Computed values

the reaction cyclo[CH2CH2CH2CH2CH2CH2CH2CH]* → cyclo[CH2CH2CH2CH2CH2CH2CHCH]* + H* on Ru(0001) / optB88-vdW//rev-vdW-DF2 (remark: not checked against measurements) / reaction energy (each species adsorbed separately) -0.59 eV